Simulation summary

r2SCAN meta-GGA run on amorphous In-Ga-O with In:Ga = 1:1, O atom (bonded to 1 In and 2 Ga at 1.88 to 2.16 Å), defect-free, quenched sample 5 (remark: such values missed their lab check; a learned potential made the glass) finished: ¹⁷O NMR quadrupolar coupling parameter C_Q = 5.30 MHz, quadrupolar asymmetry = 0.11
HSE06 on r2SCAN geometries run on amorphous In-Zn-O with In:Zn = 2:1, O atom (bonded to 3 In and 1 Zn; to 1 In and 2 Zn without the defect; 2.65 Å from the defect) at interstitial H (charge -1; as H on metal; nearest metals Zn at 1.7 Å, In at 1.9 Å, Zn at 2.8 Å, Zn at 3.0 Å and Zn at 3.4 Å) (remark: such values missed their lab check; a learned potential made the glass; usually not the lowest form at this charge; includes a lasting rearrangement of the glass) finished: ¹⁷O NMR quadrupolar coupling parameter C_Q = -2.11 MHz
r2SCAN meta-GGA run on amorphous Ga-Zn oxide (Ga:Zn = 1:2), O atom (bonded to 1 Ga and 3 Zn at 1.91 to 2.04 Å), defect-free, quenched sample 5 (remark: such values missed their lab check; a learned potential made the glass) finished: ¹⁷O NMR quadrupolar coupling parameter C_Q = -1.84 MHz, quadrupolar asymmetry = 0.81
r2SCAN meta-GGA run on amorphous In-Ga-O with In:Ga = 1:2, O atom (bonded to 1 In and 2 Ga at 1.85 to 2.08 Å), defect-free, quenched sample 5 (remark: such values missed their lab check; a learned potential made the glass) finished: ¹⁷O NMR quadrupolar coupling parameter C_Q = 4.94 MHz, quadrupolar asymmetry = 0.40
r2SCAN meta-GGA run on amorphous In-Ga-O with In:Ga = 2:1, O atom (neighbours Ga at 1.96 Å (which has 5 O), In at 2.11 Å (5 O), In at 2.19 Å (5 O); 2.8 Å from the defect) at an O vacancy holding one H (charge +1; as H on metal; the missing O was bonded to 2 In and 1 Ga; nearest metals Ga at 1.9 Å, In at 2.1 Å, In at 2.4 Å, Ga at 3.0 Å and In at 3.1 Å) (remark: such values missed their lab check; a learned potential made the glass) finished: ¹⁷O NMR quadrupolar coupling parameter C_Q = 4.33 MHz, quadrupolar asymmetry = 0.22
LAK on r2SCAN geometries run on amorphous indium gallium zinc oxide with an atomic ratio of In:Ga:Zn = 4:1:1, O atom (bonded to 2 In and 1 Zn; 2.99 Å from the defect) at an O vacancy with one H 4.0 Å away (charge -1; as H on metal; the missing O was bonded to 4 In; the metals nearest to the vacant site are In at 1.7 Å, In at 1.9 Å, In at 2.0 Å, Zn at 3.7 Å and Ga at 3.8 Å) (remark: such values missed their lab check; a learned potential made the glass; metals trap two of the electrons, and in HSE06 such forms are almost never as stable as charge +1) finished: ¹⁷O NMR quadrupolar coupling parameter C_Q = 5.17 MHz
LAK on r2SCAN geometries run on amorphous In-Zn-O with In:Zn = 1:2, O atom (bonded to 2 In and 2 Zn; 3.86 Å from the defect) at an O vacancy (charge +2; the missing O was bonded to 1 In and 3 Zn; nearest metals Zn at 2.5 Å, In at 2.8 Å, Zn at 2.9 Å, Zn at 3.0 Å and Zn at 3.1 Å) (remark: such values missed their lab check; a learned potential made the glass) finished: ¹⁷O NMR quadrupolar coupling parameter C_Q = -2.34 MHz
LAK on r2SCAN geometries run on amorphous In-Ga-Zn oxide (In:Ga:Zn = 3:2:1), O atom (bonded to 3 In and 1 Zn; 3.87 Å from the defect) at an O vacancy holding one H (charge -1; as H on metal; the missing O was bonded to 2 In, 1 Ga and 1 Zn; nearest metals Ga at 1.6 Å, In at 2.1 Å, In at 2.2 Å, Zn at 2.9 Å and Zn at 3.0 Å) (remark: such values missed their lab check; a learned potential made the glass; it may ionize in a larger cell; metals trap two of the electrons, and in HSE06 such forms are almost never as stable as charge +1) finished: ¹⁷O NMR quadrupolar coupling parameter C_Q = 4.92 MHz